First-principles data

## SiO2 [P6322], -0.75% biaxial strain in the (11-20) plane
DFT-PBE results
mh* (harmonic average over directions): 1.698 m0
E_strained − E_unstrained: 1.003 meV/atom
average in-plane normal stress (+ tensile, − compressive): -1.343 GPa